Simulation summary

formula	symmetry	method	calculated band gap [eV]	experimental value
CaCdFeAlO<sub>5</sub>	#19	hybrid DFT (HSE06)	3.07	-
AcAlN2	P21/c	DFT (r2SCAN)	2.99	-
Sr16PdSn7O30(O2)	Pm	r2SCANh	3.14	-
barium tungsten rhenium oxide Ba<sub>2</sub>WRe<sub>2</sub>O<sub>12</sub>	#15	DFT (r2SCAN)	3.82	-
Ge2W8Se13S16	P-1	hybrid DFT (HSE06)	0.60	-
akimotoite (MgSiO3)	R-3	HSE06+D3	8.51	MgSiO3 (enstatite, Pbca): band gap 8.8 eV (300 K, normal-incidence specular reflectance)
Cu<sub>14</sub>Hg<sub>6</sub>CdIn<sub>13</sub>BS<sub>35</sub>	#1	r2SCANh	0.77	-
gadolinium tungsten oxide Gd<sub>2</sub>WO<sub>6</sub>	#19	hybrid DFT (HSE06)	4.95	-
tantalum tungsten arsenide Ta<sub>2</sub>W<sub>9</sub>As	#129	DFT (PBEsol)	0.00	-
intermetallic HfCu<sub>3</sub>	#194	DFT (r2SCAN)	0.00	-
Ca<sub>3</sub>Y<sub>2</sub>GeS<sub>4</sub>	#12	hybrid DFT (HSE06)	0.00	-
Mn11O12	P4/nmm	r2SCAN+U	0.00	-
Ba<sub>10</sub>Th<sub>5</sub>Ta<sub>8</sub>W<sub>2</sub>N<sub>30</sub>	#87	DFT (r2SCAN)	0.00	-
zirconium titanium nitride ZrTi<sub>3</sub>N<sub>4</sub>	#65	DFT (r2SCAN)	0.00	-
Hg<sub>34</sub>Cd<sub>2</sub>O<sub>35</sub>(O<sub>3</sub>)	#5	hybrid DFT (HSE06)	2.80	-
La16In14HfRuO48	P-1	r2SCANh	2.10	-
B<sub>2</sub>SeS	#160	HSE06 with spin-orbit coupling	2.77	-
Sr<sub>11</sub>As<sub>6</sub>O<sub>2</sub>	#115	G0W0 with spin-orbit coupling	1.96	-
Zn<sub>4</sub>GeS<sub>6</sub>	#122	hybrid DFT (HSE06)	3.24	-
barium calcium telluride BaCa<sub>2</sub>Te<sub>3</sub>	#164	hybrid DFT (HSE06)	2.00	-
thorium selenide ThSe<sub>2</sub>	#164	G0W0 with spin-orbit coupling	3.32	-
Cd<sub>3</sub>(SO<sub>4</sub>)F<sub>4</sub>	#147	HSE06+D3	4.40	-
potassium molybdenum nitride KMo<sub>3</sub>N<sub>4</sub>	#164	DFT (r2SCAN)	0.00	-
magnesium zinc selenide MgZn<sub>3</sub>Se<sub>4</sub>	#121	hybrid DFT (HSE06)	2.74	-